DFT results

r²SCAN on r²SCAN+rVV10 geometries predicts that a Cl atom (bonded to Sn; one of 4 alike) of gaseous tin tetrachloride (SnCl4) (molecule in isolation) has a Bader charge of Cl (ground state) of -0.51 e and a Bader charge of Cl (with the core hole, counting its charge) of 0.15 e.
r²SCAN on r²SCAN+rVV10 geometries predicts that a Cl atom (in Cl3Hf; bonded to Hf, and to 2 Mo of the surface) of reacted HfCl4 (split into Cl3Hf (on Mo and O) and Cl (on Mo)) on p(2×1)-O/Mo(110) (0.5 ML, threefold hollow) (coverage 0.89 × 10¹⁴ cm⁻²) (remark: other products may be lower) has a Bader charge of Cl (ground state) of -0.62 e, a Bader charge of Cl (with the core hole, counting its charge) of -0.04 e and an adsorbate's gain of Bader electrons with the core hole (which overstates the charge transfer) of 0.54.
r²SCAN on r²SCAN+rVV10 geometries gives a Cl atom (in Cl5Si2; bonded to Si; one of 5 alike) of reacted Si2Cl6 (split into Cl5Si2 (on O) and Cl (on Ga)) on InGaZnO4 (amorphous, 6.9 surface OH per nm²) (coverage 0.86 × 10¹⁴ cm⁻²) (remark: one small patch, and a learned potential made the glass; the surface is metastable, as it has a lower form; other products may be lower) a Bader charge of Cl (ground state) of -0.73 e, a Bader charge of Cl (with the core hole, counting its charge) of 0.03 e, an adsorbate's gain of Bader electrons with the core hole (which overstates the charge transfer) of 0.13 and a range of the initial-state Cl 2p3/2 shifts over the like atoms (highest less lowest) of 0.31 eV.
r²SCAN on r²SCAN+rVV10 geometries gives a Cl atom (bonded to 3 Ir of the surface; one of 2 alike) of reacted PCl3 (split into ClP (on Ir) and 2 × Cl (on Ir)) on adsorbate-free Ir(111) (coverage 0.98 × 10¹⁴ cm⁻²) (remark: other products may be lower) a Bader charge of Cl (ground state) of -0.36 e, a Bader charge of Cl (with the core hole, counting its charge) of 0.01 e and an adsorbate's gain of Bader electrons with the core hole (which overstates the charge transfer) of 0.67.
r²SCAN on r²SCAN+rVV10 geometries gives a Cl atom (bonded to Ta) of intact adsorbed TaCl5 on bare (100) face of TiN (coverage 0.86 × 10¹⁴ cm⁻²) (remark: a charge-transfer final state, so the main line may lie higher) a Bader charge of Cl (with the core hole, counting its charge) of 0.01 e and an adsorbate's gain of Bader electrons with the core hole (which overstates the charge transfer) of 0.84.
r²SCAN on r²SCAN+rVV10 geometries gives a Cl atom (in Cl3H3MoN2; bonded to Mo; one of 3 alike) of the adsorbed product of the step N-MoCl4* + N2H4 → N-MoCl3(NHNH2)* + HCl (earlier: MoCl5 binds at N-H and loses Cl as HCl) on β-Si3N4(0001) with 6.0 NH2 and 6.0 NH per nm² (coverage 0.67 per nm²) (remark: the product may have lower forms) a Bader charge of Cl (ground state) of -0.62 e, a Bader charge of Cl (with the core hole, counting its charge) of 0.04 e, an adsorbate's gain of Bader electrons with the core hole (which overstates the charge transfer) of 0.22 and a range of the initial-state Cl 2p3/2 shifts over the like atoms (highest less lowest) of 0.41 eV.
r2SCAN meta-GGA gives C on Al's site next to Cl on O's site in α-Al2O3 (R-3c) (charge +2, atom: Cl with 3 Al at 2.15 to 2.28 Å, 1 C at 2.60 Å and 6 O at 2.62 to 2.72 Å, part of the defect) a Bader charge of Cl (ground state) of -0.84 e.
r²SCAN on r²SCAN+rVV10 geometries predicts that a Cl atom (bonded to W, and to Si of the surface; one of 2 alike) of intact adsorbed WOCl4 on bare NiSi(010), in the setting Pnma, whose b is the shortest axis (coverage 0.89 per nm²) (remark: the thin slab distorts; the surface is metastable, as it has a lower form; at best metastable, as a reacted form is lower) has a Bader charge of Cl (ground state) of -0.69 e, a Bader charge of Cl (with the core hole, counting its charge) of -0.07 e and an adsorbate's gain of Bader electrons with the core hole (which overstates the charge transfer) of 0.58.
r²SCAN on r²SCAN+rVV10 geometries predicts that a Cl atom (in Cl2Nb; bonded to Nb; one of 2 alike) of reacted NbCl5 (split into Cl2Nb (on Si) and 3 × Cl (on Si)) on Si(100)-p(2×2) (clean, buckled dimers) (coverage 0.85 × 10¹⁴ cm⁻²) (remark: other products may be lower; less sure, as electrons probably drifted into a level that the hole pulls down) has a Bader charge of Cl (with the core hole, counting its charge) of 0.08 e and an adsorbate's gain of Bader electrons with the core hole (which overstates the charge transfer) of 0.53.
r²SCAN on r²SCAN+rVV10 geometries gives a Cl atom (bonded to 3 Rh of the surface) of reacted ClF3 (split into Cl (on Rh) and 3 × F (on Rh)) on adsorbate-free Rh(111) (coverage 1.01 × 10¹⁴ cm⁻²) (remark: other products may be lower) a Bader charge of Cl (ground state) of -0.37 e, a Bader charge of Cl (with the core hole, counting its charge) of 0.01 e and an adsorbate's gain of Bader electrons with the core hole (which overstates the charge transfer) of 0.65.
r²SCAN on r²SCAN+rVV10 geometries gives a Cl atom (bonded to Ti) of intact adsorbed TiCl4 on O(2×2)/Ru(0001) surface with hcp-site O at 1/4 ML coverage (coverage 0.99 × 10¹⁴ cm⁻²) (remark: partly dissociated, with a bond stretched by over 18%; at best metastable, as a reacted form is lower; a bond of the surface opens) a Bader charge of Cl (ground state) of -0.54 e, a Bader charge of Cl (with the core hole, counting its charge) of 0.04 e and an adsorbate's gain of Bader electrons with the core hole (which overstates the charge transfer) of 0.73.
r²SCAN on r²SCAN+rVV10 geometries predicts that a Cl atom (bonded to B, and to Mg of the surface; one of 3 alike) of intact adsorbed BCl3 on bare (100) face of MgO (coverage 0.71 × 10¹⁴ cm⁻²) (remark: a bond of the surface opens) has a Bader charge of Cl (ground state) of -0.75 e, a Bader charge of Cl (with the core hole, counting its charge) of 0.00 e, an adsorbate's gain of Bader electrons with the core hole (which overstates the charge transfer) of 0.14 and a range of the initial-state Cl 2p3/2 shifts over the like atoms (highest less lowest) of 0.11 eV.
RPBE predicts that the Cl_i defect in Ni (Fm-3m) (FM state, most stable position, Cl 6-fold coordinated to Ni) has a Bader charge of Cl of -0.64 e, a Bader volume of Cl of 11.9 Å³, a magnetic moment of Cl of 0.06 μB and a change in total magnetic moment from the perfect crystal of -2.4 μB.
r²SCAN on r²SCAN+rVV10 geometries predicts that a Cl atom (bonded to Al; one of 3 alike) of intact adsorbed AlCl3 on amorphous SiO2 with 4.1 Si-CH3 per nm² (coverage 0.69 per nm²) (remark: one small patch, and a learned potential made the glass) has a Bader charge of Cl (ground state) of -0.81 e, a Bader charge of Cl (with the core hole, counting its charge) of 0.03 e, an adsorbate's gain of Bader electrons with the core hole (which overstates the charge transfer) of 0.07 and a range of the initial-state Cl 2p3/2 shifts over the like atoms (highest less lowest) of 0.05 eV.
r²SCAN on r²SCAN+rVV10 geometries predicts that a Cl atom (bonded to Mo) of intact adsorbed MoO2Cl2 on bare monoclinic HfO2(001) (coverage 0.95 per nm²) (remark: the surface is metastable, as it has a lower form; partly dissociated, with a bond stretched by over 18%; at best metastable, as a reacted form is lower; a bond of the surface opens) has a Bader charge of Cl (ground state) of -0.44 e, a Bader charge of Cl (with the core hole, counting its charge) of 0.13 e and an adsorbate's gain of Bader electrons with the core hole (which overstates the charge transfer) of 0.29.
r²SCAN on r²SCAN+rVV10 geometries predicts that a Cl atom (bonded to 3 Cu of the surface; one of 2 alike) of reacted InCl3 (split into ClIn (on Cu) and 2 × Cl (on Cu)) on adsorbate-free Cu(111) (coverage 1.14 × 10¹⁴ cm⁻²) (remark: other products may be lower) has a Bader charge of Cl (ground state) of -0.54 e, a Bader charge of Cl (with the core hole, counting its charge) of -0.02 e and an adsorbate's gain of Bader electrons with the core hole (which overstates the charge transfer) of 0.57.
r²SCAN on r²SCAN+rVV10 geometries gives a Cl atom (in Cl2Si; bonded to Si) of reacted Si2Cl6 (split into Cl3Si2 (on Co) and 3 × Cl (on Co)) on adsorbate-free Co(0001) (coverage 1.19 × 10¹⁴ cm⁻²) (remark: other products may be lower) a Bader charge of Cl (ground state) of -0.73 e, a Bader charge of Cl (with the core hole, counting its charge) of -0.06 e and an adsorbate's gain of Bader electrons with the core hole (which overstates the charge transfer) of 0.89.
r²SCAN on r²SCAN+rVV10 geometries gives a Cl atom (bonded to Nb; Cl-Nb 2.32 Å; one of 2 alike) of gaseous niobium pentachloride (NbCl5) (isolated molecule) a Bader charge of Cl (ground state) of -0.50 e and a Bader charge of Cl (with the core hole, counting its charge) of 0.10 e.
r²SCAN on r²SCAN+rVV10 geometries predicts that a Cl atom (bonded to 3 W of the surface; one of 2 alike) of reacted MoOCl4 (split into Cl2Mo (on W), O (on W) and 2 × Cl (on W)) on adsorbate-free W(110) (coverage 0.88 × 10¹⁴ cm⁻²) (remark: other products may be lower) has a Bader charge of Cl (ground state) of -0.62 e, a Bader charge of Cl (with the core hole, counting its charge) of -0.10 e and an adsorbate's gain of Bader electrons with the core hole (which overstates the charge transfer) of 0.57.
r²SCAN on r²SCAN+rVV10 geometries gives a Cl atom (in Cl2MoO2; bonded to Mo, and to Ru of the surface) of reacted MoO2Cl2 (split into Cl2MoO (on Al and Ru) and O (on Al and Ru)) on bare (110) face of RuAl (coverage 1.00 × 10¹⁴ cm⁻²) (remark: other products may be lower) a Bader charge of Cl (ground state) of -0.49 e, a Bader charge of Cl (with the core hole, counting its charge) of -0.01 e and an adsorbate's gain of Bader electrons with the core hole (which overstates the charge transfer) of 0.69.
r2SCAN meta-GGA predicts that Cl_O–V_O in monoclinic ZrO2 (P21/c) (charge +3, on the O site with 3 Zr at 2.05 to 2.16 Å, atom: Cl with 4 Zr at 2.51 to 2.86 Å and 6 O at 2.64 to 3.11 Å, part of the defect) has a Bader charge of Cl (ground state) of -0.71 e.
r2SCAN meta-GGA predicts that one additional Cl atom incorporated in an amorphous Ti42Si8N50 matrix (in one cell, at the highest saddle of the easiest endless path, with nearby atoms Si 2.08, Ti 2.35, Ti 2.67, Ti 2.73 Å away) (remark: a learned potential made the glass) has a Bader charge of Cl of -0.85 e, a rough partial volume of Cl of 18.1 Å³ and a largest displacement of a host atom (one of Ti) of 0.99 Å.
r²SCAN on r²SCAN+rVV10 geometries gives a Cl atom (bonded to Mo, and to Ta of the surface; one of 2 alike) of intact adsorbed MoO2Cl2 on bare cubic TaN(100), distorted (coverage 0.65 per nm²) (remark: the thin slab distorts; the surface is metastable, as it has a lower form) a Bader charge of Cl (ground state) of -0.66 e, a Bader charge of Cl (with the core hole, counting its charge) of -0.03 e and an adsorbate's gain of Bader electrons with the core hole (which overstates the charge transfer) of 0.57.
r2SCAN meta-GGA predicts that Cl trapped at a vacancy in Pt (Fm-3m) (Cl next to 9 Pt) (remark: run without spin, though r2SCAN would give the crystal moments) has a Bader charge of Cl of -0.24 e and a Bader volume of Cl of 13.8 Å³.